Computed values

near-interface Si vacancy in SiO2/Si(111), 3.8 Å into Si from interface 2, 4-fold Si-coordinated site | DFT-HSE06 (remark: one site in one model; the defect moves or rebonds away from this site; a nearby site is lower; a lower state of another sort isn't counted; includes a wider rearrangement of the stack; this method missed its lab check) | Et − Ev (+2/0), Si: 0.30 eV | EC − Et (+2/0, Si): 0.83 eV | +2/0 trap level above the valence band edge of amorphous SiO2: 3.94 eV | Ec − E(+2/0), amorphous SiO2: 3.53 eV
O vacancy close to the Si(001)/HfSiO4 interface, 7.4 Å deep in amorphous HfSiO4, measured from interface 2, the lower (001) face of Si, at a site with 1 Hf and 1 Si nearest neighbours | TASK (remark: one site in one model; not converged with the cell's size; a lower structure may be missing; the same calculation in HSE06 missed its lab check) | Et − Ev (+2/0), Si: 0.07 eV
Si vacancy containing added H near the interface of Si4O5N2 with the (001) face of Si, 3.4 Å from interface 1 on the Si side | DFT-r2SCAN (remark: one site in one model; the same calculation in HSE06 missed its lab check) | Et − Ev (0/-1), Si: 0.52 eV
interstitial H near the interface of Hf0.5Zr0.5O2/SiO2 on Si(001), 3.1 Å into the amorphous Hf0.5Zr0.5O2 from interface 2, the first interface of SiO2 with Hf0.5Zr0.5O2, bonded to 1 O at charge +1, bonded to 2 Hf + 1 Zr at charge -1 | HISS (remark: one site in one model; one charge is only metastable; the glass itself may hold the carrier; the H stays a proton, with its electrons on the stack's own atoms; the same calculation in HSE06 missed its lab check) | Et − Ev (+1/0), Si: 1.77 eV